DFT results

Compound & Case & Theory & Remark & Result \\
\hline
amorphous In-Ga-Zn oxide (In:Ga:Zn = 1:1:2) & O atom (bonded to 1 In and 3 Zn; 3.07 Å from the defect) at an O vacancy holding one H (charge -1; as H on metal; the missing O was bonded to 2 In and 2 Zn; nearest metals Zn at 1.9 Å, In at 2.1 Å, Zn at 2.7 Å, In at 3.0 Å and Ga at 3.2 Å) & HSE06 on r2SCAN geometries & such values missed their lab check; a learned potential made the glass; metals trap two of the electrons, and in HSE06 such forms are almost never as stable as charge +1 & oxygen-17 quadrupolar coupling C_Q 3.15 MHz \\
amorphous-phase In$_{2}$O$_{3}$ & O atom (bonded to 3 In; 2.50 Å from the defect) at interstitial H (charge -1; as H on metal; nearest metals In at 1.8 Å, In at 2.0 Å, In at 3.1 Å, In at 3.2 Å and In at 3.2 Å) & LAK on r2SCAN geometries & such values missed their lab check; a learned potential made the glass; usually not the lowest form at this charge & oxygen-17 quadrupolar coupling C_Q 3.62 MHz \\
amorphous In-Ga-Zn oxide (In:Ga:Zn = 4:1:1) & O atom (bonded to 1 In, 1 Ga and 1 Zn; to 1 In, 1 Ga and 2 Zn without the defect; 3.29 Å from the defect) at an O vacancy holding one H (charge +1; as H on metal; the missing O was bonded to 3 In; nearest metals In at 2.1 Å, In at 2.3 Å, In at 2.5 Å, In at 3.1 Å and In at 3.2 Å) & r2SCAN & such values missed their lab check; a learned potential made the glass & oxygen-17 quadrupolar coupling C_Q -3.00 MHz; electric field gradient asymmetry parameter 0.71 \\
amorphous indium-zinc oxide (5:1 In:Zn) & O atom (bonded to 3 In and 1 Zn; 3.70 Å from the defect) at interstitial H (charge +1; as a hydroxyl; nearest metals In at 2.6 Å, In at 2.6 Å, In at 2.6 Å, In at 2.8 Å and In at 3.4 Å) & LAK on r2SCAN geometries & such values missed their lab check; a learned potential made the glass & oxygen-17 quadrupolar coupling C_Q 1.90 MHz \\
amorphous indium-gallium oxide (1:2 In:Ga) & O atom (bonded to 3 Ga; 2.95 Å from the defect) at interstitial H (charge -1; as a hydroxyl; nearest metals Ga at 2.4 Å, Ga at 2.6 Å, In at 2.7 Å, Ga at 2.9 Å and In at 2.9 Å) & r2SCAN & such values missed their lab check; a learned potential made the glass; metals trap two of the electrons, and in HSE06 such forms are almost never as stable as charge +1; includes a lasting rearrangement of the glass & oxygen-17 quadrupolar coupling C_Q 5.19 MHz; electric field gradient asymmetry parameter 0.70 \\
amorphous In-Ga-Zn-O (In:Ga:Zn = 1:2:1) & O atom (bonded to 3 Ga; 2.74 Å from the defect) at an O vacancy with one H 3.9 Å away (charge -1; as H on metal; the missing O was bonded to 2 Ga and 1 Zn; the metals nearest to the vacant site are Ga at 1.3 Å, Ga at 2.1 Å, In at 2.1 Å, Ga at 3.3 Å and Ga at 3.4 Å) & LAK on r2SCAN geometries & such values missed their lab check; a learned potential made the glass; metals trap two of the electrons, and in HSE06 such forms are almost never as stable as charge +1 & oxygen-17 quadrupolar coupling C_Q 4.30 MHz \\
amorphous In-Ga-Zn oxide (In:Ga:Zn = 2:3:1) & O atom (bonded to 2 In and 2 Zn at 1.95 to 2.21 Å), defect-free, quenched sample 3 & HSE06 on r2SCAN geometries & such values missed their lab check; a learned potential made the glass; the sign means little, as η is near 1 & oxygen-17 quadrupolar coupling C_Q 2.01 MHz \\
amorphous indium-gallium oxide (3:1 In:Ga) & O atom (bonded to 4 In; 2.34 Å from the defect) at interstitial H (charge -1; as H on metal; nearest metals In at 1.8 Å, In at 1.9 Å, In at 2.9 Å, In at 3.2 Å and In at 3.3 Å) & LAK on r2SCAN geometries & such values missed their lab check; a learned potential made the glass; usually not the lowest form at this charge & oxygen-17 quadrupolar coupling C_Q 3.35 MHz \\
amorphous In-Ga-Zn-O (In:Ga:Zn = 1:3:2) & O atom (bonded to 1 In and 2 Ga; 2.57 Å from the defect) at an O vacancy (charge +2; the missing O was bonded to 2 In, 1 Ga and 1 Zn; nearest metals Zn at 2.2 Å, In at 2.3 Å, In at 2.3 Å, Ga at 2.9 Å and Ga at 3.2 Å) & r2SCAN & such values missed their lab check; a learned potential made the glass & oxygen-17 quadrupolar coupling C_Q 4.21 MHz; electric field gradient asymmetry parameter 0.36 \\
amorphous In-Ga-Zn-O (In:Ga:Zn = 5:1:3) & O atom (bonded to 4 In; 3.20 Å from the defect) at interstitial H (charge +1; as a hydroxyl; nearest metals Ga at 2.5 Å, In at 2.6 Å, In at 2.6 Å, In at 2.9 Å and In at 3.1 Å) & HSE06 on r2SCAN geometries & such values missed their lab check; a learned potential made the glass & oxygen-17 quadrupolar coupling C_Q -1.87 MHz \\
amorphous In-Ga oxide (In:Ga = 1:5) & O atom (bonded to 3 Ga; 3.69 Å from the defect) at an O vacancy (charge +2; the missing O was bonded to 3 Ga; nearest metals Ga at 1.9 Å, Ga at 1.9 Å, Ga at 2.0 Å, Ga at 3.5 Å and Ga at 3.6 Å) & LAK on r2SCAN geometries & such values missed their lab check; a learned potential made the glass & oxygen-17 quadrupolar coupling C_Q 4.51 MHz \\
amorphous Ga-Zn oxide (Ga:Zn = 5:1) & O atom (neighbours Ga at 1.80 Å (which has 4 O), Ga at 1.86 Å (6 O), Ga at 2.33 Å (5 O); 3.69 Å from the defect) at an O vacancy (charge 0; the missing O was bonded to 3 Ga; nearest metals Ga at 1.3 Å, Ga at 1.4 Å, Ga at 3.0 Å, Ga at 3.2 Å and Ga at 3.5 Å) & HSE06 on r2SCAN geometries & such values missed their lab check; a learned potential made the glass; includes a lasting rearrangement of the glass & oxygen-17 quadrupolar coupling C_Q 4.29 MHz; electric field gradient asymmetry parameter 0.79 \\
amorphous In-Ga-Zn-O (In:Ga:Zn = 1:4:1) & O atom (bonded to 3 Ga; 2.63 Å from the defect) at an O vacancy holding two H (charge +2; as one H on metal and a hydroxyl; the missing O was bonded to 2 Ga and 1 Zn; nearest metals Ga at 1.9 Å, Ga at 2.2 Å, Zn at 2.6 Å, Ga at 3.0 Å and Ga at 3.6 Å) & LAK on r2SCAN geometries & such values missed their lab check; a learned potential made the glass & oxygen-17 quadrupolar coupling C_Q 4.84 MHz \\
amorphous In-Ga-Zn oxide (In:Ga:Zn = 5:1:6) & O atom (bonded to 1 Ga and 2 Zn at 1.79 to 1.97 Å), defect-free, quenched sample 6 & HSE06 on r2SCAN geometries & such values missed their lab check; a learned potential made the glass & oxygen-17 quadrupolar coupling C_Q 4.49 MHz \\
amorphous Ga2O3 & O atom (bonded to 3 Ga; 2.66 Å from the defect) at an O vacancy holding two H (charge 0; as two H on metals; the missing O was bonded to 3 Ga; nearest metals Ga at 1.7 Å, Ga at 2.1 Å, Ga at 2.9 Å, Ga at 3.2 Å and Ga at 3.5 Å) & HSE06 on r2SCAN geometries & such values missed their lab check; a learned potential made the glass & oxygen-17 quadrupolar coupling C_Q 6.44 MHz \\
amorphous In-Ga-Zn oxide (In:Ga:Zn = 1:3:6) & O atom (bonded to 3 In and 1 Zn; 2.60 Å from the defect) at interstitial H (charge +1; as a hydroxyl; nearest metals Ga at 2.5 Å, Zn at 2.6 Å, In at 3.0 Å, Zn at 3.0 Å and Zn at 3.1 Å) & LAK on r2SCAN geometries & such values missed their lab check; a learned potential made the glass & oxygen-17 quadrupolar coupling C_Q 3.39 MHz \\
amorphous indium-zinc oxide (2:1 In:Zn) & O atom (bonded to 3 In and 1 Zn; 3.57 Å from the defect) at an O vacancy (charge 0; the missing O was bonded to 1 In and 3 Zn; nearest metals Zn at 1.9 Å, In at 2.2 Å, Zn at 2.3 Å, Zn at 2.3 Å and In at 3.3 Å) & r2SCAN & such values missed their lab check; a learned potential made the glass; includes a lasting rearrangement of the glass; the sign means little, as η is near 1 & oxygen-17 quadrupolar coupling C_Q -1.32 MHz; electric field gradient asymmetry parameter 0.96 \\
amorphous In-Ga-Zn-O (In:Ga:Zn = 3:1:1) & O atom (bonded to 2 In and 2 Zn; 3.75 Å from the defect) at an O vacancy (charge +2; the missing O was bonded to 2 In, 1 Ga and 1 Zn; nearest metals Zn at 2.3 Å, In at 2.5 Å, In at 2.7 Å, Ga at 2.9 Å and In at 3.1 Å) & r2SCAN & such values missed their lab check; a learned potential made the glass & oxygen-17 quadrupolar coupling C_Q 2.93 MHz; electric field gradient asymmetry parameter 0.21 \\
amorphous Ga-Zn oxide (Ga:Zn = 2:1) & O atom (bonded to 2 Ga at 1.79 Å), defect-free, quenched sample 4 & HSE06 on r2SCAN geometries & such values missed their lab check; a learned potential made the glass; the sign means little, as η is near 1 & oxygen-17 quadrupolar coupling C_Q 5.14 MHz \\
amorphous indium-zinc oxide (1:2 In:Zn) & O atom (bonded to 1 In and 3 Zn; 2.94 Å from the defect) at an O vacancy holding one H (charge +1; as H on metal; the missing O was bonded to 1 In and 3 Zn; nearest metals Zn at 1.7 Å, Zn at 2.0 Å, Zn at 2.3 Å, In at 2.8 Å and In at 3.1 Å) & HSE06 on r2SCAN geometries & such values missed their lab check; a learned potential made the glass; includes a lasting rearrangement of the glass & oxygen-17 quadrupolar coupling C_Q -1.54 MHz \\
amorphous indium-zinc oxide (1:5 In:Zn) & O atom (bonded to 4 Zn; 3.04 Å from the defect) at an O vacancy (charge +2; the missing O was bonded to 1 In and 3 Zn; nearest metals Zn at 2.2 Å, In at 2.3 Å, Zn at 2.3 Å, Zn at 2.5 Å and Zn at 3.3 Å) & LAK on r2SCAN geometries & such values missed their lab check; a learned potential made the glass & oxygen-17 quadrupolar coupling C_Q 2.15 MHz \\
amorphous gallium-zinc oxide (1:1 Ga:Zn) & O atom (bonded to 3 Zn; 3.25 Å from the defect) at an O vacancy holding one H (charge -1; as H on metal; the missing O was bonded to 1 Ga and 2 Zn; nearest metals Ga at 1.7 Å, Zn at 2.0 Å, Zn at 2.3 Å, Zn at 2.8 Å and Ga at 3.6 Å) & LAK on r2SCAN geometries & such values missed their lab check; a learned potential made the glass; it may ionize in a larger cell; metals trap two of the electrons & oxygen-17 quadrupolar coupling C_Q 4.77 MHz \\
amorphous indium-gallium oxide (2:1 In:Ga) & O atom (bonded to 2 In and 2 Ga; 3.48 Å from the defect) at an O vacancy holding one H (charge -1; as H on metal; the missing O was bonded to 2 In and 2 Ga; nearest metals In at 1.6 Å, In at 2.0 Å, Ga at 2.2 Å, Ga at 3.0 Å and Ga at 3.3 Å) & r2SCAN & such values missed their lab check; a learned potential made the glass; it may ionize in a larger cell; metals trap two of the electrons, and in HSE06 such forms are almost never as stable as charge +1; includes a lasting rearrangement of the glass & oxygen-17 quadrupolar coupling C_Q -2.81 MHz; electric field gradient asymmetry parameter 0.42 \\
amorphous In-Ga-Zn oxide (In:Ga:Zn = 10:1:1) & O atom (bonded to 3 In and 1 Zn; 3.27 Å from the defect) at an O vacancy holding two H (charge +2; as one H on metal and a hydroxyl; the missing O was bonded to 2 Ga and 1 Zn; nearest metals Ga at 1.8 Å, Zn at 1.9 Å, Ga at 2.8 Å, Ga at 3.2 Å and In at 3.5 Å) & HSE06 on r2SCAN geometries & such values missed their lab check; a learned potential made the glass & oxygen-17 quadrupolar coupling C_Q 1.76 MHz \\